Computed values

cadmium indium aluminum oxide CdInAlO4 (Imma, no. 74), (001) in-plane biaxial strain of +4.5% by PBE => hole mass (harmonic mean over directions) 1.508 m_e, mean in-plane stress, positive in tension 6.117 GPa
tin silicide SnSi5 (P-3m1, no. 164) by SCAN => density of states within about 0.4 eV of the Fermi level 0.070 states/eV per atom
MnFeCo6 (P4/mmm) by optB86b-vdW => magnetic moment 1.24 μB/atom
VPt2S6, sheet, on the lattice of VPt2Se6 by vdW-DF-cx => density of states within about 0.2 eV of the Fermi level 0.438 states/eV per atom, spin polarisation near the Fermi level 99.51 %, largest spin moment on one atom 1.179 μB
CaPd2PAs (P4mm) by SevenNet-l3i5 (machine-learned potential) => formation energy -0.79 eV/atom
cobalt palladium germanide CoPdGe2 (Pmn21, no. 31), under uniaxial strain of +1.5% in the [100] direction by PW91 => density of states within about 0.2 eV of the Fermi level 0.400 states/eV per atom, energy relative to the unstrained cell 0.505 meV/atom, uniaxial stress, positive in tension 0.808 GPa
CdZnSeTe (R3m), +1.2% biaxial strain in the (10-10) plane by MACE-MPA-0 (machine-learned potential) => lowest optical phonon at the zone centre (negative if imaginary) 36.42 cm⁻¹
BaF2 (barium difluoride) (Fm-3m, no. 225), lattice parameters set to SrF2 values by PW91 => computed smallest direct gap 7.675 eV [experimental value: unstrained BaF2 (fluorite, Fm-3m): smallest direct gap = 11.0 eV (single crystal, Γ15-Γ1 interband transition, above exciton peak, reflection spectra)]
indium gallium nitride InGa3N4 (P-4m2, no. 115) by PBE (remark: doubtful: it includes the strain energy of another functional's geometry) => formation energy -0.28 eV/atom
hafnium niobium sulfide Hf3NbS8 (Pm-3m, no. 221), under 4.5 GPa by r2SCAN => lattice constant a 6.090 Å, density 6.506 g/cm³, mean distance to the nearest neighbour 2.623 Å, mean distance from the S site to its 4 nearest neighbours 2.637 Å
HfSi5N8 (I-4, no. 82) by GFN1-xTB (tight binding) => bulk modulus 189 GPa
V2Sn2S7Se (P3m1, no. 156) by PBE+D3(BJ) => largest spin moment on one atom 1.089 μB
Sn7Si (P3m1), +0.75% biaxial strain in the (0001) plane by PBEsol => energy relative to the unstrained cell 1.024 meV/atom, mean in-plane stress, positive in tension 0.662 GPa
Cd6TeS2Se3 (Cm, no. 8) by PBEsol => volume 26.2 Å³/atom
yttrium gallium aluminum nitride YGa2AlN4 (Pm, no. 6), (001) in-plane biaxial strain of +0.8% by HSE06@PBE => computed smallest direct gap 3.034 eV
ZrSiS (zirconium silicon sulfide) (P4/nmm, no. 129), under uniaxial strain of +0.8% in the [100] direction by PET-MAD-S 1.6 (machine-learned potential) => energy relative to the unstrained cell 0.664 meV/atom, uniaxial stress, positive in tension 1.515 GPa
orthorhombic tridymite (SiO2) (C2221) by vdW-DF-C09 (remark: doubtful: it includes the strain energy of another functional's geometry) => formation energy -2.70 eV/atom [experimental value: SiO2 (α): formation enthalpy = -910.7 kJ/mol (single crystal, 298.15 K, calorimetry)]
Sb2Ba2CuO6 (I4/mmm, no. 139) by MACE-MPA-0 (machine-learned potential) => formation energy -1.66 eV/atom
titanium tantalum nitride Ti4TaN5 (Immm, no. 71) by PBEsol => formation energy -1.80 eV/atom
yttrium scandium gallium nitride YScGaN3 (P3m1, no. 156) by PBE => computed band gap 0.80 eV
MgS (magnesium monosulfide) (P63mc, no. 186), biaxially strained by +2% in the (0001) plane, cell otherwise fixed by PBEsol => electron effective mass 0.25 m_e
gallium aluminum oxide Ga3AlO6 (R3, no. 146), (0001) in-plane biaxial strain of +4.5% by PBE => volume 10.4 Å³/atom
Ga5AlP3As3 (Pm, no. 6), biaxially strained by +3.6% in the (010) plane, cell otherwise fixed by PBE => computed smallest direct gap 0.299 eV
potassium lanthanum tin oxide KLaSn2O6 (P4/mmm, no. 123), under 7.5 GPa by PBE => change in volume -4.601 %